Calculated properties

Within DFT (PBEsol), SnGe7C2 in I-4m2 is found to have a bulk elastic modulus of 83 GPa.